[r2SCAN meta-GGA] HfOS (space group P213): modulus of rigidity (Hill average) = 64.88 GPa, VRH Young's modulus = 170.3 GPa, elastic constant C11 = 235.9 GPa, elastic constant C12 = 109.0 GPa, elastic constant C44 = 65.85 GPa
[r2SCAN meta-GGA] Tl6SiGeF14 (space group Cmmm), +2.4% biaxial strain in the (100) plane: total energy per atom referenced to zero strain = 2.856 meV per atom, half-trace of the in-plane stress tensor (compression negative) = 1.450 GPa
[r2SCAN meta-GGA] cobalt aluminum oxide (Co2Al2O5) (space group P63/mmc): theoretical k-mesh bandgap (can be wider than the actual bandgap, values under 0.1 eV given as 0) = 1.18 eV
[GGA-PBEsol] half-Heusler YNiBi (space group F-43m): V/N = 21.7 Å3/atom
[GGA-PBEsol] intermetallic CoAgCu (space group Imm2), at 9 GPa: net magnetic moment μ = 0.51 Bohr magnetons per atom
[WC] 2H-aluminium nitride: theoretical Eg (direct) = 4.087 eV; vs experimental value: band gap 6.2 eV (2H, direct)
[MACE-MPA-0 (machine-learned potential)] cesium rubidium zirconium fluoride (CsRbZrF6) (space group P-3m1), -1.5% uniaxial strain along [1-100]: V/N = 20.4 Å3/atom
[GGA-PBEsol] intermetallic TiNb (space group I41/amd): theoretical electronic band gap = 0.00 eV
[r2SCAN+rVV10] Cu7Al (space group R-3m), -2.4% biaxial strain in the (11-20) plane: mean density of states in a window of roughly ±0.2 eV centred on EF = 0.279 states/eV per atom
[GGA-PBE] CuTlF4 (space group R-3m): net magnetic moment μ = 0.07 Bohr magnetons per atom
[optB88-vdW] ZrSnSe4 (space group P2/m): V/N = 27.1 Å3/atom
[PET-OMat-S (machine-learned potential)] lead titanium vanadium sulfide (Pb2TiVS6) (space group Pmm2), +0.8% biaxial strain in the (001) plane (remark: doubtful: it relaxed to a cell whose proportions differ from the given one's by over 8%): total energy per atom referenced to zero strain = 0.829 meV per atom, half-trace of the in-plane stress tensor (compression negative) = 0.663 GPa
[GGA-PBEsol] bismuth gallium sulfide (BiGaS3) (space group P21/m): ⟨dNN⟩ (Ga site, 6-fold coordination) = 2.610 Å
[GGA-PBEsol] nickel monoaluminide (space group Pnma), on the lattice of NiSi: average nearest-neighbor distance = 2.315 Å, ⟨dNN⟩ (Al site, 8-fold coordination) = 2.432 Å
[optB88-vdW] zirconium niobium nitride (ZrNbN2) (space group P-6m2), +0.5% biaxial strain in the (0001) plane: V/N = 11.6 Å3/atom
[GW (G₀W₀@PBE)] rock-salt lithium hydride, -3.6% biaxial strain in the (111) plane, other dimensions held: theoretical Eg (direct) = 4.754 eV